Calculated properties

Formula  Case  Theory  Remark  Result
surface-hydroxylated α-Al2O3(0001) with bridge-bonded OH at an areal density of 15.3 nm⁻²  band of the bend of OH bonded to two Al (mixed with the bend of OH bonded to two Al and Mo; the 2nd highest in wavenumber of 4 such; 5 modes per cell) at the reacting site after the step O-H* + O-MoF5* → (O)2MoF4* + HF (earlier: MoF6 binds at O-H and loses F as HF), simulation cell of 1.4 nm²  GGA-PBEsol  such values missed their lab check in r2SCAN+rVV10; the product may have lower forms  intensity-weighted mean harmonic frequency 923 cm⁻¹
amorphous InGaZnO4 (a-InGaZnO4)  O atom (bonded to 2 In and 1 Ga; 1.51 Å from the defect) at an O vacancy holding two H (charge +2; as one H on metal and a hydroxyl; the missing O was bonded to 2 In and 1 Zn; nearest metals In at 2.0 Å, In at 2.3 Å, Zn at 2.7 Å, Ga at 3.4 Å and Ga at 3.6 Å)  LAK on r²SCAN geometries  such values missed their lab check; a learned potential made the glass; the structure isn't a minimum in HSE06  electric quadrupole coupling constant C_Q of the O-17 nucleus -2.85 MHz